Simulation summary

Formula, Space group, System, Functional, Remark, Result
Mg-Hf-Ir-Tl compound MgHfIrTl, F-43m, -, PBEsol, -, volume 17.8 Å3/atom
CaV2O6, C2/m, -, HSE06+BSE, -, binding energy of the lowest Q = 0 exciton 1.924 eV; first bright exciton energy E_X 2.592 eV
lithium strontium copper oxide LiSr2CuO4, P4/mmm, with the lattice vectors of LiSr2AgO4, r2SCAN+D4, doubtful, "orientationally averaged electronic relative permittivity ε_r,∞ 4.548; static refractive index n(0) averaged over directions 2.132"
calcium lead oxide Ca2Pb3O8, C2/m, under 15 GPa pressure, PBEsol, -, theoretical bandgap energy 1.43 eV
Ga3AsSb2, Imm2, -, PET-MAD-S 1.6 (machine-learned potential), -, heat of formation -0.29 eV atom⁻¹
zinc indium telluride Zn5InTe, P4/mmm, -, HSE06, -, bulk modulus B 51 GPa
yttrium scandium aluminum nitride Y2Sc2AlN5, R3m, uniaxial strain ∥ [1-100]: -1%, evGW0@r2SCAN, -, theoretical bandgap energy 0.83 eV
Ga2AlBSb4, R3m, -, r²SCAN, -, volume 26.3 Å3/atom
lead gallium aluminum selenide PbGaAlSe4, P4/nbm, -, PBEsol, -, bulk modulus B 38 GPa
lanthanum carbide La3C2, P-3m1, -, rev-vdW-DF2, -, heat of formation -0.13 eV atom⁻¹
AgCoP, F-43m, -, r2SCAN+rVV10, -, volume 15.0 Å3/atom
strontium gold antimonide SrAuSb, P-6m2, uniaxial strain ∥ [11-20]: +1.6%, r²SCAN, -, c-axis length 13.25 Å; ρ 7.883 g/cm³; ⟨d_NN⟩ 2.968 Å; shortest Au nearest-neighbour distance 2.724 Å; longest center-to-vertex distance in the Au coordination polyhedron 2.738 Å; average transverse strain -0.450 %
1T-hafnium disulfide, -, "[1-100], [11-20] shear strain component = +1.5%", r2SCAN+rVV10, -, strain energy E_s 0.975 meV/atom; shear stress σ_s 0.931 GPa
Zr3TeSe5, P31m, -, HSE06+D3(BJ), -, heat of formation -1.45 eV atom⁻¹
W-Nb-Mo compound W8NbMo, P-1, -3% equibiaxial strain in (001), r2SCAN+SOC, -, DOS near E_F (about ±0.2 eV) 0.398 states/eV per atom
Ba-Au-Ga-Al compound BaAuGa2Al, I-4m2, -, r²SCAN, -, lowest zone-center optical phonon frequency (negative if imaginary) 36.73 cm-1